## Al$_{14}$Ga$_{19}$In$_3$N$_{36}$:Hg
VASP (PBE+U) results
nonradiative hole capture barrier: 0.362 eV
radiative electron capture coefficient: 0.269 10⁻¹³ cm³/s

## CN|Ge1Si1Ge1|Cl at −3% strain with 8.3×10¹² electrons per cm²
Our DFT code (LDA, rigid bands) results
Stark-induced change in the band gap: -46 meV
capacitance equivalent thickness: 1.80 nm

## SnSe, doped with 10^19.7 cm⁻³ Na, grown at 475 °C with anion share 1
VASP (PBEsol with hybrid band edges) results
remark: in holes, at the solubility limit
doping limit in cm⁻³ (log10): 19.99

## HfO2: monoclinic HfO2 with 2 N and 1 Si added, and 1 Hf and 1 O removed, structure 4d3100
Our DFT code (PBEsol) results
E − E$_{initial}$: -1.21 eV